First-principles data

## Al₄Sr (space group I4/mmm), Sr-site Na (Na_Sr), on 1 of 5 sublattice sites
RPBE results
remark: doubtful: it includes the strain energy of another functional's geometry
ΔE_sub: 1.28 eV

## V₂MgO₆ (space group C2/m), neutral antisite Mg on the vanadium sublattice (Mg_V), 27 atoms per supercell
PBE results
average nearest-neighbor outward relaxation at the defect site: 0.164 Å
max. displacement of host atoms: 0.255 Å

## TaK₂RbO₈ (space group I4̄)
GW (G0W0@PBE) results
calculated E_gap: 6.26 eV

## Ge₃C (space group R3m)
PBEsol results
mean density of states in a window of roughly ±0.2 eV centred on E_F: 0.157 states/eV per atom

## As₂S₃ (space group P1̄), nanosheet, 1L
LDA results
remark: doubtful: it includes the strain energy of another functional's geometry
formation energy per atom: -0.09 eV atom⁻¹

## In3GaN4 (space group Cm)
PBE results
closest atom–atom distance: 1.993 Å

## AlInPAs (space group P3m1), neutral As vacancy defect (v_As) (site 3 of 3), 36 atoms per supercell
PBEsol results
calculated ε(lowest unoccupied) − ε(highest occupied): 0.000 eV

## Bi₂SSeTe, nanosheet
r²SCAN results
remark: doubtful
VBM depth below vacuum: 6.10 eV